DFT results

When a hafnium-on-indium substitution in Nb3In (Pm-3n) (substitution level 1/8) is calculated with mBEEF, the mean density of states in a window of roughly ±0.4 eV centred on EF is 1.150 states/eV per atom.